First-principles data

Within r²SCAN+U, tetragonal NiRh2O4 [I41md, No. 109] is found to have a bulk modulus of 194 GPa. monoclinic CuO [C2/c, No. 15] was studied in r²SCAN+U+rVV10, where its bulk modulus equals 164 GPa.